Relaxed structures from a DFT study of these cases:
- a 2-atom Co cluster on bare monoclinic ZrO2(-111)
- a single Co adatom on bare monoclinic ZrO2(-111)
- a 3-atom Co cluster on bare monoclinic ZrO2(-111)
- a 4-atom Co cluster on bare monoclinic ZrO2(-111)
- a 5-atom Co cluster on bare monoclinic ZrO2(-111)
- a 6-atom Co cluster on bare monoclinic ZrO2(-111)

They can include metastable forms and reference structures, such as a clean host or a free molecule. Learned potentials proposed many of the starting structures, and made any amorphous part.

A slab (Co3O72Zr36, net moment 5 μB), relaxed in r2SCAN+rVV10 with the first 36 atoms held:
111
Lattice="11.9703 0 0 -4.9808 11.1149 0 0 0 27.3" pbc="T T F"
O 8.003 3.232 2
O 2.352 6.937 2
O -3.298 10.642 2
O 10.682 0.442 2.446
O 5.032 4.147 2.446
O -0.619 7.852 2.446
O 4.436 0.532 2.537
O -1.214 4.237 2.537
O 5.106 7.942 2.537
O 8.232 0.659 2.926
Zr 9.528 2.347 2.899
O 2.582 4.364 2.926
Zr 3.877 6.052 2.899
O -3.069 8.069 2.926
Zr -1.773 9.757 2.899
O 1.8 2.027 3.142
O 8.12 5.732 3.142
O 2.47 9.437 3.142
Zr 3.832 2.599 3.155
Zr -1.819 6.304 3.155
Zr 4.501 10.009 3.155
Zr 6.307 0.128 3.431
Zr 0.589 0.353 3.428
Zr 0.657 3.833 3.431
Zr 6.909 4.058 3.428
Zr 6.976 7.538 3.431
Zr 1.258 7.762 3.428
O 5.876 2.143 3.948
O 0.226 5.848 3.948
O 6.546 9.553 3.948
O -0.562 2.257 4.149
O 5.758 5.962 4.149
O 0.108 9.667 4.149
O 8.593 3.098 4.498
O 2.943 6.803 4.498
O -2.708 10.508 4.498
O 3.774 2.961 5.129
O -1.876 6.644 5.136
O 4.439 10.365 5.146
O 6.696 0.205 5.52
O 1.037 3.92 5.513
O 7.36 7.623 5.509
O 0.238 0.303 5.74
O 6.557 4.01 5.736
O 0.918 7.715 5.736
Zr -0.109 5.769 6.047
Zr 6.199 9.486 6.048
Zr 5.552 2.067 6.057
O 4.256 0.466 6.208
O 4.92 7.876 6.199
Zr -0.279 2.289 6.318
O -1.388 4.171 6.257
Zr 6.04 5.991 6.285
Zr 0.397 9.699 6.288
Zr 8.613 3.579 6.526
Zr 2.972 7.316 6.517
Zr -2.684 11.023 6.509
O 9.735 1.716 6.588
O 4.096 5.429 6.62
O -1.571 9.135 6.579
Zr 2.797 3.827 6.741
Zr -2.85 7.553 6.729
Zr 8.442 0.142 6.79
O 1.776 1.895 7.064
O 8.107 5.582 7.059
O 2.455 9.298 7.094
O 7.305 1.999 7.284
O 1.647 5.688 7.297
O -4.012 9.395 7.294
O 4.515 2.924 7.635
O -1.067 6.687 7.649
O 5.237 10.344 7.686
O 6.108 6.543 8.316
O 0.381 10.129 8.32
O -0.303 2.658 8.366
O -2.413 11.041 8.649
O 8.942 3.67 8.724
O 3.278 7.318 8.665
O -3.181 7.465 8.82
O 8.113 0.067 8.887
O 2.435 3.74 8.855
Zr 7.815 5.55 9.293
Zr 1.408 1.795 9.37
Zr 2.032 5.758 9.374
Zr 2.115 9.27 9.388
Zr -3.622 9.459 9.373
Zr 7.656 2.104 9.496
O 6.431 3.917 9.456
Zr 4.442 3.269 9.623
Zr -1.087 7.102 9.615
O 0.231 0.105 9.737
O 5.711 1.523 9.745
O 0.936 7.576 9.718
Zr 5.192 10.643 9.68
O 0.082 5.247 9.848
Zr 5.12 7.197 9.908
O 6.453 8.854 9.937
Zr -0.525 10.97 9.897
Zr -1.143 3.569 10.025
O 3.88 5.342 10.282
O -1.743 9.076 10.266
O 9.607 1.467 10.419
O 3.288 1.716 10.371
O 3.986 9.109 10.373
O -2.326 5.718 10.476
O 0.405 2.673 10.833
O 1.019 10.113 10.804
O 6.591 6.147 10.857
Co 7.041 4.178 11.402
Co 8.869 2.569 11.813
Co 9.193 4.755 12.047

A slab (Co3O72Zr36, net moment 5 μB), relaxed in r2SCAN+rVV10 with the first 36 atoms held:
111
Lattice="11.9703 0 0 -4.9808 11.1149 0 0 0 27.3" pbc="T T F"
O 8.003 3.232 2
O 2.352 6.937 2
O -3.298 10.642 2
O 10.682 0.442 2.446
O 5.032 4.147 2.446
O -0.619 7.852 2.446
O 4.436 0.532 2.537
O -1.214 4.237 2.537
O 5.106 7.942 2.537
O 8.232 0.659 2.926
Zr 9.528 2.347 2.899
O 2.582 4.364 2.926
Zr 3.877 6.052 2.899
O -3.069 8.069 2.926
Zr -1.773 9.757 2.899
O 1.8 2.027 3.142
O 8.12 5.732 3.142
O 2.47 9.437 3.142
Zr 3.832 2.599 3.155
Zr -1.819 6.304 3.155
Zr 4.501 10.009 3.155
Zr 6.307 0.128 3.431
Zr 0.589 0.353 3.428
Zr 0.657 3.833 3.431
Zr 6.909 4.058 3.428
Zr 6.976 7.538 3.431
Zr 1.258 7.762 3.428
O 5.876 2.143 3.948
O 0.226 5.848 3.948
O 6.546 9.553 3.948
O -0.562 2.257 4.149
O 5.758 5.962 4.149
O 0.108 9.667 4.149
O 8.593 3.098 4.498
O 2.943 6.803 4.498
O -2.708 10.508 4.498
O 3.769 2.973 5.129
O -1.868 6.662 5.135
O 4.444 10.375 5.146
O 6.693 0.192 5.511
O 1.045 3.924 5.513
O 7.365 7.628 5.508
O 0.242 0.307 5.739
O 6.557 4.017 5.732
O 0.924 7.721 5.737
Zr -0.102 5.77 6.047
Zr 5.54 2.071 6.062
Zr 6.203 9.486 6.051
O 4.249 0.466 6.197
O -1.393 4.179 6.213
O 4.918 7.883 6.176
Zr -0.274 2.3 6.305
Zr 6.04 5.996 6.287
Zr 0.398 9.703 6.285
Zr 8.612 3.581 6.505
Zr 2.976 7.327 6.519
Zr -2.687 11.03 6.511
O 9.751 1.715 6.605
O 4.104 5.437 6.642
O -1.569 9.141 6.592
Zr -2.844 7.558 6.731
Zr 8.446 0.138 6.778
Zr 2.81 3.823 6.761
O 8.117 5.59 7.048
O 1.768 1.901 7.081
O 2.454 9.312 7.108
O 7.305 1.975 7.242
O 1.656 5.699 7.3
O -4.014 9.393 7.297
O 4.503 2.899 7.645
O -1.066 6.675 7.655
O 5.241 10.335 7.698
O -0.274 2.776 8.344
O 6.131 6.61 8.306
O 0.392 10.166 8.315
O -2.42 11.042 8.646
O 8.962 3.644 8.655
O 3.303 7.352 8.663
O -3.175 7.469 8.835
O 8.148 0.095 8.902
O 2.453 3.767 8.887
O 6.467 3.938 9.291
Zr 7.85 5.526 9.254
Zr 1.407 1.847 9.401
Zr 7.68 2.118 9.436
Zr 2.047 5.795 9.372
Zr 2.108 9.296 9.406
Zr -3.632 9.463 9.373
Zr -1.107 7.047 9.628
O 0.222 0.144 9.694
O 5.69 1.51 9.746
Zr 4.465 3.322 9.67
O 0.931 7.61 9.693
Zr 5.196 10.681 9.687
O 0.129 5.273 9.882
Zr 5.141 7.211 9.902
Zr -0.587 10.938 9.876
Zr -1.179 3.609 9.951
O 6.46 8.888 9.988
O 3.903 5.402 10.281
O -2.298 5.534 10.321
O -1.755 9.082 10.273
O 9.67 1.609 10.425
O 3.287 1.712 10.382
O 3.99 9.142 10.377
O 0.36 2.707 10.834
O 6.637 6.107 10.85
O 1.003 10.163 10.82
Co 6.868 4.2 11.438
Co 6.155 2.055 11.592
Co 8.548 2.494 11.767

A slab (Co3O72Zr36, net moment 5 μB), relaxed in r2SCAN+rVV10 with the first 36 atoms held:
111
Lattice="11.9703 0 0 -4.9808 11.1149 0 0 0 27.3" pbc="T T F"
O 8.003 3.232 2
O 2.352 6.937 2
O -3.298 10.642 2
O 10.682 0.442 2.446
O 5.032 4.147 2.446
O -0.619 7.852 2.446
O 4.436 0.532 2.537
O -1.214 4.237 2.537
O 5.106 7.942 2.537
O 8.232 0.659 2.926
Zr 9.528 2.347 2.899
O 2.582 4.364 2.926
Zr 3.877 6.052 2.899
O -3.069 8.069 2.926
Zr -1.773 9.757 2.899
O 1.8 2.027 3.142
O 8.12 5.732 3.142
O 2.47 9.437 3.142
Zr 3.832 2.599 3.155
Zr -1.819 6.304 3.155
Zr 4.501 10.009 3.155
Zr 6.307 0.128 3.431
Zr 0.589 0.353 3.428
Zr 0.657 3.833 3.431
Zr 6.909 4.058 3.428
Zr 6.976 7.538 3.431
Zr 1.258 7.762 3.428
O 5.876 2.143 3.948
O 0.226 5.848 3.948
O 6.546 9.553 3.948
O -0.562 2.257 4.149
O 5.758 5.962 4.149
O 0.108 9.667 4.149
O 8.593 3.098 4.498
O 2.943 6.803 4.498
O -2.708 10.508 4.498
O 3.762 2.964 5.123
O -1.87 6.656 5.141
O 4.444 10.366 5.145
O 6.687 0.178 5.513
O 1.043 3.928 5.51
O 7.366 7.625 5.511
O 0.241 0.301 5.74
O 6.555 4.024 5.726
O 0.929 7.723 5.736
Zr -0.102 5.774 6.049
Zr 5.537 2.071 6.055
Zr 6.207 9.479 6.054
O 4.257 0.46 6.243
O -1.387 4.182 6.217
O 4.919 7.882 6.183
Zr -0.272 2.297 6.298
Zr 6.042 5.995 6.293
Zr 0.395 9.695 6.297
Zr 8.616 3.593 6.499
Zr 2.977 7.326 6.521
Zr -2.693 11.019 6.509
O 9.76 1.715 6.603
O 4.098 5.447 6.638
O -1.582 9.135 6.566
Zr -2.846 7.548 6.745
Zr 8.455 0.137 6.766
Zr 2.802 3.833 6.756
O 1.766 1.898 7.076
O 8.113 5.59 7.058
O 2.452 9.31 7.132
O 7.32 1.982 7.197
O 1.655 5.705 7.309
O -4.017 9.379 7.308
O 4.49 2.932 7.609
O -1.05 6.694 7.668
O 5.248 10.33 7.697
O -0.27 2.777 8.339
O 6.131 6.608 8.319
O 0.349 10.025 8.356
O -2.438 11.033 8.642
O 8.966 3.651 8.652
O 3.29 7.357 8.679
O 8.149 0.088 8.873
O 2.459 3.758 8.885
O -3.171 7.454 8.858
O 6.433 3.926 9.239
Zr 7.847 5.505 9.293
Zr 1.397 1.842 9.393
Zr 7.644 2.12 9.378
Zr 2.057 5.793 9.387
Zr 2.113 9.297 9.419
Zr -3.645 9.447 9.387
O 5.638 1.473 9.502
Zr 4.47 3.273 9.635
Zr -1.098 7.039 9.645
O 0.215 0.138 9.695
Zr 5.185 10.686 9.687
O 0.131 5.267 9.842
O 0.953 7.626 9.825
Zr -1.183 3.596 9.936
Zr 5.146 7.185 9.916
Zr -0.629 10.948 9.852
O 6.456 8.875 10.012
O 3.902 5.381 10.287
O -2.28 5.517 10.344
O -1.761 9.088 10.291
O 9.683 1.62 10.411
O 3.286 1.689 10.377
O 3.978 9.153 10.384
O 0.361 2.706 10.826
O 6.61 6.038 10.854
O 1.059 10.366 10.868
Co 6.787 4.013 11.323
Co 6.377 1.271 11.432
Co 8.407 2.237 11.764

A slab (Co3O72Zr36, net moment 5 μB), relaxed in r2SCAN+rVV10 with the first 36 atoms held:
111
Lattice="11.9703 0 0 -4.9808 11.1149 0 0 0 27.3" pbc="T T F"
O 8.003 3.232 2
O 2.352 6.937 2
O -3.298 10.642 2
O 10.682 0.442 2.446
O 5.032 4.147 2.446
O -0.619 7.852 2.446
O 4.436 0.532 2.537
O -1.214 4.237 2.537
O 5.106 7.942 2.537
O 8.232 0.659 2.926
Zr 9.528 2.347 2.899
O 2.582 4.364 2.926
Zr 3.877 6.052 2.899
O -3.069 8.069 2.926
Zr -1.773 9.757 2.899
O 1.8 2.027 3.142
O 8.12 5.732 3.142
O 2.47 9.437 3.142
Zr 3.832 2.599 3.155
Zr -1.819 6.304 3.155
Zr 4.501 10.009 3.155
Zr 6.307 0.128 3.431
Zr 0.589 0.353 3.428
Zr 0.657 3.833 3.431
Zr 6.909 4.058 3.428
Zr 6.976 7.538 3.431
Zr 1.258 7.762 3.428
O 5.876 2.143 3.948
O 0.226 5.848 3.948
O 6.546 9.553 3.948
O -0.562 2.257 4.149
O 5.758 5.962 4.149
O 0.108 9.667 4.149
O 8.593 3.098 4.498
O 2.943 6.803 4.498
O -2.708 10.508 4.498
O 3.78 2.951 5.141
O -1.875 6.668 5.141
O 4.432 10.369 5.127
O 6.694 0.221 5.511
O 1.046 3.918 5.509
O 7.358 7.6 5.518
O 0.241 0.316 5.729
O 6.573 4.014 5.737
O 0.911 7.71 5.741
Zr 5.549 2.064 6.051
Zr -0.114 5.775 6.051
Zr 6.206 9.488 6.07
O 4.254 0.477 6.212
O -1.402 4.179 6.179
Zr -0.282 2.293 6.287
Zr 6.045 5.993 6.301
O 4.93 7.867 6.252
Zr 0.4 9.708 6.289
Zr 8.622 3.617 6.511
Zr 2.961 7.307 6.51
Zr -2.688 10.998 6.505
O 9.745 1.748 6.628
O 4.071 5.424 6.562
O -1.542 9.131 6.608
Zr 2.808 3.841 6.744
Zr 8.463 0.124 6.769
Zr -2.851 7.552 6.763
O 1.788 1.886 7.059
O 8.102 5.604 7.11
O 2.442 9.3 7.074
O -3.978 9.396 7.242
O 7.304 1.996 7.308
O 1.634 5.668 7.306
O 5.178 10.36 7.614
O 4.594 2.972 7.678
O -1.085 6.626 7.685
O -0.203 2.896 8.313
O 0.426 10.231 8.312
O 6.002 6.307 8.362
O 3.229 7.312 8.635
O 8.921 3.67 8.667
O -2.364 11.076 8.674
O 8.114 0.056 8.895
O 2.481 3.743 8.861
O -3.19 7.468 8.862
O 0.156 0.192 9.297
Zr 1.514 1.813 9.273
Zr 7.689 2.089 9.387
Zr 7.781 5.559 9.38
Zr 2.009 5.738 9.388
Zr 2.077 9.239 9.362
Zr -3.598 9.496 9.418
O 6.331 8.868 9.497
O 0.886 7.543 9.646
Zr 4.541 3.307 9.66
Zr -1.139 7.005 9.664
Zr 5.138 10.671 9.686
O 6.585 3.913 9.82
O 5.768 1.553 9.872
Zr -1.192 3.5 9.911
Zr 5.03 7.24 9.865
Zr -0.507 10.958 9.922
O 0.146 5.168 10.012
O -1.636 9.034 10.195
O 9.522 1.728 10.287
O 3.896 5.377 10.301
O 3.929 9.075 10.343
O 3.333 1.777 10.358
O -2.333 5.446 10.369
O 0.279 2.338 10.84
O 1.024 10.073 10.81
O 6.776 6.642 10.877
Co 0.122 0.344 11.332
Co 6.95 8.506 11.431
Co 5.914 10.09 12.598

A slab (Co3O72Zr36, net moment 5 μB), relaxed in PBEsol with the first 36 atoms held:
111
Lattice="11.9703 0 0 -4.9808 11.1149 0 0 0 27.3" pbc="T T F"
O 8.003 3.232 2
O 2.352 6.937 2
O -3.298 10.642 2
O 10.682 0.442 2.446
O 5.032 4.147 2.446
O -0.619 7.852 2.446
O 4.436 0.532 2.537
O -1.214 4.237 2.537
O 5.106 7.942 2.537
O 8.232 0.659 2.926
Zr 9.528 2.347 2.899
O 2.582 4.364 2.926
Zr 3.877 6.052 2.899
O -3.069 8.069 2.926
Zr -1.773 9.757 2.899
O 1.8 2.027 3.142
O 8.12 5.732 3.142
O 2.47 9.437 3.142
Zr 3.832 2.599 3.155
Zr -1.819 6.304 3.155
Zr 4.501 10.009 3.155
Zr 6.307 0.128 3.431
Zr 0.589 0.353 3.428
Zr 0.657 3.833 3.431
Zr 6.909 4.058 3.428
Zr 6.976 7.538 3.431
Zr 1.258 7.762 3.428
O 5.876 2.143 3.948
O 0.226 5.848 3.948
O 6.546 9.553 3.948
O -0.562 2.257 4.149
O 5.758 5.962 4.149
O 0.108 9.667 4.149
O 8.593 3.098 4.498
O 2.943 6.803 4.498
O -2.708 10.508 4.498
O 3.769 2.966 5.124
O -1.87 6.66 5.129
O 4.441 10.368 5.14
O 6.688 0.191 5.503
O 1.043 3.922 5.505
O 7.359 7.628 5.501
O 0.242 0.304 5.729
O 6.555 4.015 5.723
O 0.923 7.721 5.726
Zr 5.537 2.062 6.045
Zr -0.109 5.763 6.031
Zr 6.199 9.478 6.037
O 4.242 0.465 6.179
O -1.396 4.176 6.197
O 4.915 7.88 6.176
Zr -0.274 2.3 6.29
Zr 6.043 5.996 6.276
Zr 0.398 9.705 6.275
Zr 8.604 3.583 6.497
Zr 2.968 7.323 6.509
Zr -2.693 11.027 6.504
O 9.75 1.715 6.596
O 4.102 5.434 6.626
O -1.566 9.14 6.591
Zr 2.809 3.826 6.748
Zr -2.846 7.559 6.725
Zr 8.448 0.142 6.768
O 8.113 5.591 7.032
O 1.762 1.899 7.066
O 2.444 9.31 7.095
O 7.304 1.972 7.216
O 1.657 5.695 7.277
O -4.013 9.389 7.281
O 4.506 2.895 7.639
O -1.077 6.667 7.635
O 5.236 10.335 7.678
O -0.273 2.794 8.319
O 6.132 6.603 8.287
O 0.401 10.219 8.294
O 8.965 3.652 8.635
O 3.301 7.346 8.644
O -2.429 11.038 8.634
O -3.179 7.467 8.821
O 8.15 0.089 8.882
O 2.444 3.766 8.857
Zr 7.858 5.522 9.247
O 6.457 3.92 9.271
Zr 2.046 5.793 9.34
Zr -3.634 9.464 9.349
Zr 1.39 1.841 9.371
Zr 7.691 2.114 9.401
Zr 2.103 9.294 9.375
Zr 4.439 3.317 9.645
Zr -1.108 7.052 9.599
O 0.922 7.609 9.624
O 0.211 0.138 9.676
Zr 5.189 10.668 9.662
O 5.687 1.516 9.834
Zr -1.172 3.627 9.921
O 0.137 5.284 9.88
Zr 5.134 7.205 9.868
Zr -0.588 10.934 9.864
O 6.452 8.886 9.96
O 3.893 5.386 10.244
O -1.758 9.078 10.239
O 3.27 1.723 10.332
O -2.282 5.534 10.292
O 3.987 9.132 10.337
O 9.657 1.626 10.419
O 0.352 2.703 10.798
O 6.599 6.083 10.817
O 0.982 10.116 10.788
Co 6.801 4.17 11.283
Co 6.383 2.027 11.568
Co 8.532 2.484 11.699

A slab (Co3O72Zr36, net moment 5 μB), relaxed in rev-vdW-DF2 with the first 36 atoms held:
111
Lattice="11.9703 0 0 -4.9808 11.1149 0 0 0 27.3" pbc="T T F"
O 8.003 3.232 2
O 2.352 6.937 2
O -3.298 10.642 2
O 10.682 0.442 2.446
O 5.032 4.147 2.446
O -0.619 7.852 2.446
O 4.436 0.532 2.537
O -1.214 4.237 2.537
O 5.106 7.942 2.537
O 8.232 0.659 2.926
Zr 9.528 2.347 2.899
O 2.582 4.364 2.926
Zr 3.877 6.052 2.899
O -3.069 8.069 2.926
Zr -1.773 9.757 2.899
O 1.8 2.027 3.142
O 8.12 5.732 3.142
O 2.47 9.437 3.142
Zr 3.832 2.599 3.155
Zr -1.819 6.304 3.155
Zr 4.501 10.009 3.155
Zr 6.307 0.128 3.431
Zr 0.589 0.353 3.428
Zr 0.657 3.833 3.431
Zr 6.909 4.058 3.428
Zr 6.976 7.538 3.431
Zr 1.258 7.762 3.428
O 5.876 2.143 3.948
O 0.226 5.848 3.948
O 6.546 9.553 3.948
O -0.562 2.257 4.149
O 5.758 5.962 4.149
O 0.108 9.667 4.149
O 8.593 3.098 4.498
O 2.943 6.803 4.498
O -2.708 10.508 4.498
O 3.766 2.972 5.138
O -1.873 6.661 5.144
O 4.439 10.373 5.156
O 6.696 0.193 5.519
O 1.047 3.925 5.521
O 7.366 7.63 5.516
O 6.553 4.014 5.743
O 0.92 7.718 5.75
O 0.238 0.304 5.752
Zr 5.538 2.067 6.068
Zr -0.106 5.768 6.055
Zr 6.2 9.484 6.06
O 4.244 0.463 6.205
O -1.398 4.175 6.227
O 4.914 7.88 6.191
Zr -0.273 2.302 6.32
Zr 6.042 5.998 6.3
Zr 0.4 9.706 6.3
Zr 8.604 3.573 6.518
Zr 2.968 7.317 6.534
Zr -2.695 11.023 6.527
O 9.748 1.71 6.616
O -1.569 9.136 6.606
O 4.102 5.432 6.654
Zr 8.445 0.132 6.8
Zr 2.807 3.818 6.78
Zr -2.845 7.553 6.753
O 1.764 1.897 7.097
O 8.113 5.587 7.064
O 2.45 9.307 7.124
O 7.297 1.97 7.265
O 1.649 5.69 7.324
O -4.02 9.386 7.322
O 4.503 2.886 7.671
O -1.069 6.663 7.681
O 5.241 10.326 7.723
O 6.121 6.601 8.334
O 0.388 10.177 8.34
O -0.284 2.767 8.372
O 8.96 3.643 8.676
O 3.302 7.346 8.686
O -2.42 11.039 8.67
O 8.145 0.086 8.932
O 2.447 3.758 8.912
O -3.18 7.461 8.863
O 6.456 3.934 9.326
Zr 7.847 5.519 9.284
Zr 1.397 1.841 9.434
Zr 2.044 5.788 9.402
Zr 2.102 9.289 9.435
Zr -3.635 9.459 9.405
Zr 7.682 2.109 9.467
O 0.215 0.137 9.734
Zr 4.457 3.31 9.696
Zr -1.115 7.038 9.662
O 0.922 7.602 9.714
Zr 5.189 10.668 9.724
O 5.687 1.506 9.813
O 0.126 5.266 9.927
Zr 5.133 7.202 9.939
Zr -0.593 10.929 9.922
Zr -1.188 3.603 9.993
O 6.457 8.878 10.027
O 3.895 5.39 10.327
O -1.764 9.074 10.317
O 3.279 1.708 10.424
O -2.307 5.524 10.368
O 3.982 9.128 10.419
O 9.659 1.602 10.482
O 0.358 2.698 10.876
O 6.636 6.102 10.896
O 0.996 10.136 10.859
Co 6.911 4.217 11.495
Co 6.206 2.112 11.619
Co 8.546 2.537 11.764

A slab (Co3O72Zr36, net moment 5 μB), relaxed in PBEsol with the first 36 atoms held:
111
Lattice="11.9703 0 0 -4.9808 11.1149 0 0 0 27.3" pbc="T T F"
O 8.003 3.232 2
O 2.352 6.937 2
O -3.298 10.642 2
O 10.682 0.442 2.446
O 5.032 4.147 2.446
O -0.619 7.852 2.446
O 4.436 0.532 2.537
O -1.214 4.237 2.537
O 5.106 7.942 2.537
O 8.232 0.659 2.926
Zr 9.528 2.347 2.899
O 2.582 4.364 2.926
Zr 3.877 6.052 2.899
O -3.069 8.069 2.926
Zr -1.773 9.757 2.899
O 1.8 2.027 3.142
O 8.12 5.732 3.142
O 2.47 9.437 3.142
Zr 3.832 2.599 3.155
Zr -1.819 6.304 3.155
Zr 4.501 10.009 3.155
Zr 6.307 0.128 3.431
Zr 0.589 0.353 3.428
Zr 0.657 3.833 3.431
Zr 6.909 4.058 3.428
Zr 6.976 7.538 3.431
Zr 1.258 7.762 3.428
O 5.876 2.143 3.948
O 0.226 5.848 3.948
O 6.546 9.553 3.948
O -0.562 2.257 4.149
O 5.758 5.962 4.149
O 0.108 9.667 4.149
O 8.593 3.098 4.498
O 2.943 6.803 4.498
O -2.708 10.508 4.498
O 3.779 2.948 5.135
O -1.878 6.656 5.134
O 4.429 10.362 5.122
O 6.691 0.22 5.504
O 1.041 3.918 5.501
O 7.353 7.6 5.511
O 0.24 0.314 5.718
O 6.574 4.014 5.726
O 0.911 7.707 5.729
Zr 5.544 2.057 6.036
Zr -0.118 5.766 6.037
Zr 6.197 9.483 6.058
O 4.254 0.475 6.199
O -1.406 4.176 6.173
O 4.925 7.864 6.246
Zr -0.282 2.293 6.276
Zr 6.046 5.994 6.29
Zr 0.402 9.708 6.274
Zr 8.615 3.614 6.503
Zr 2.954 7.304 6.502
Zr -2.692 11 6.493
O 9.742 1.749 6.615
O 4.069 5.423 6.552
O -1.541 9.13 6.591
Zr 2.808 3.845 6.736
Zr -2.847 7.554 6.749
Zr 8.463 0.128 6.765
O 1.784 1.888 7.04
O 8.094 5.602 7.103
O 2.435 9.298 7.063
O -3.971 9.393 7.22
O 7.303 1.996 7.291
O 1.632 5.663 7.29
O 5.169 10.359 7.595
O 4.59 2.974 7.657
O -1.084 6.633 7.663
O -0.205 2.894 8.296
O 5.998 6.308 8.346
O 0.424 10.23 8.292
O 3.209 7.311 8.622
O -2.354 11.073 8.646
O 8.913 3.67 8.654
O 2.475 3.737 8.843
O -3.192 7.464 8.835
O 8.104 0.056 8.88
O 0.166 0.183 9.221
Zr 1.511 1.802 9.245
Zr 2.071 9.23 9.337
Zr 7.683 2.091 9.364
Zr 7.771 5.561 9.357
Zr 2 5.734 9.366
O 6.33 8.864 9.431
Zr -3.596 9.496 9.367
Zr 4.532 3.302 9.633
Zr -1.148 6.999 9.638
O 0.875 7.535 9.629
Zr 5.136 10.675 9.67
O 6.577 3.917 9.8
Zr 5.015 7.234 9.841
O 5.763 1.555 9.858
Zr -1.202 3.489 9.883
Zr -0.507 10.957 9.892
O 0.139 5.156 9.991
O -1.656 9.032 10.175
O 9.507 1.728 10.259
O 3.332 1.77 10.324
O -2.339 5.447 10.334
O 3.889 5.372 10.266
O 3.93 9.068 10.305
O 0.243 2.289 10.81
O 1.011 10.06 10.781
O 6.776 6.685 10.85
Co 0.11 0.307 11.195
Co 6.869 8.576 11.306
Co 5.986 10.15 12.489

A slab (Co3O72Zr36, net moment 5 μB), relaxed in rev-vdW-DF2 with the first 36 atoms held:
111
Lattice="11.9703 0 0 -4.9808 11.1149 0 0 0 27.3" pbc="T T F"
O 8.003 3.232 2
O 2.352 6.937 2
O -3.298 10.642 2
O 10.682 0.442 2.446
O 5.032 4.147 2.446
O -0.619 7.852 2.446
O 4.436 0.532 2.537
O -1.214 4.237 2.537
O 5.106 7.942 2.537
O 8.232 0.659 2.926
Zr 9.528 2.347 2.899
O 2.582 4.364 2.926
Zr 3.877 6.052 2.899
O -3.069 8.069 2.926
Zr -1.773 9.757 2.899
O 1.8 2.027 3.142
O 8.12 5.732 3.142
O 2.47 9.437 3.142
Zr 3.832 2.599 3.155
Zr -1.819 6.304 3.155
Zr 4.501 10.009 3.155
Zr 6.307 0.128 3.431
Zr 0.589 0.353 3.428
Zr 0.657 3.833 3.431
Zr 6.909 4.058 3.428
Zr 6.976 7.538 3.431
Zr 1.258 7.762 3.428
O 5.876 2.143 3.948
O 0.226 5.848 3.948
O 6.546 9.553 3.948
O -0.562 2.257 4.149
O 5.758 5.962 4.149
O 0.108 9.667 4.149
O 8.593 3.098 4.498
O 2.943 6.803 4.498
O -2.708 10.508 4.498
O 4.428 10.369 5.138
O 3.775 2.949 5.151
O -1.881 6.662 5.15
O 6.697 0.222 5.52
O 1.048 3.92 5.516
O 7.36 7.602 5.526
O 0.237 0.313 5.74
O 6.57 4.011 5.748
O 0.908 7.707 5.752
Zr 5.546 2.062 6.059
Zr -0.117 5.771 6.06
Zr 6.198 9.487 6.08
O 4.251 0.474 6.22
O -1.409 4.176 6.187
Zr -0.281 2.295 6.3
Zr 6.046 5.995 6.315
O 4.923 7.864 6.262
Zr 0.403 9.71 6.302
Zr 8.614 3.609 6.525
Zr 2.953 7.3 6.524
Zr -2.694 10.994 6.517
O 9.743 1.743 6.64
O 4.069 5.419 6.574
O -1.542 9.125 6.619
Zr 8.463 0.118 6.795
Zr 2.807 3.836 6.765
Zr -2.851 7.544 6.78
O 1.784 1.885 7.074
O 8.096 5.599 7.128
O 2.438 9.296 7.094
O 7.297 1.99 7.332
O 1.626 5.659 7.33
O -3.982 9.389 7.265
O 5.175 10.348 7.642
O 4.595 2.966 7.703
O -1.082 6.619 7.71
O -0.213 2.893 8.338
O 0.418 10.223 8.339
O 5.994 6.304 8.388
O 8.916 3.669 8.69
O 3.223 7.306 8.657
O -2.353 11.071 8.687
O 8.107 0.05 8.929
O 2.477 3.735 8.89
O -3.193 7.46 8.886
O 0.158 0.186 9.292
Zr 1.507 1.804 9.299
Zr 7.681 2.086 9.419
Zr 7.771 5.555 9.412
Zr 2 5.731 9.42
Zr 2.075 9.231 9.394
Zr -3.602 9.492 9.428
O 6.332 8.86 9.516
Zr 4.53 3.295 9.695
Zr -1.149 6.996 9.699
O 0.876 7.538 9.676
Zr 5.137 10.672 9.735
O 5.761 1.545 9.915
Zr -1.203 3.49 9.947
O 6.574 3.912 9.863
Zr 5.014 7.225 9.906
Zr -0.513 10.948 9.958
O 0.141 5.157 10.057
O 9.504 1.725 10.335
O 3.883 5.369 10.346
O -1.66 9.03 10.254
O 3.321 1.763 10.405
O -2.344 5.439 10.414
O 3.927 9.059 10.386
O 0.258 2.309 10.876
O 6.774 6.656 10.918
O 1.022 10.063 10.852
Co 0.124 0.297 11.307
Co 6.896 8.557 11.423
Co 5.997 10.136 12.622
